[DFT-r2SCAN] MgInCl3 (Pm-3m, #221), neutral magnesium on the indium site (Mg_In), supercell size: 40 atoms, reference: pure elements (remark: doubtful: the cell's symmetry or starting geometry may have kept it from a lower structure): formation energy = 0.87 eV
[DFT-PBEsol] NbRu2RhAl2 (P4mm), Au substituting for Ru (8-fold site), 1 in 8: density of states within about 0.4 eV of the Fermi level = 0.489 states/eV per atom
[DFT-r2SCAN] Ba2YPdO6 (Fm-3m, #225), neutral missing palladium atom (V_Pd), 40-atom supercell: mean outward shift of the defect site's first shell of neighbours = 0.105 Å, largest shift of a host atom = 0.110 Å
[DFT-HSE06] Ta4WRu (110) (P4/mmm, #123), t_film = 4.5 Å (remark: doubtful: it includes the strain energy of another functional's geometry): surface energy = 3.02 J/m²